DFT results

- HfInNb3Pd (P1, no. 1): r²SCAN (remark: doubtful: the cell and its end members may not have kept one structure) energy of mixing from Nb4PdIn and Hf4PdIn in the Cmmm structure 41.50 meV/atom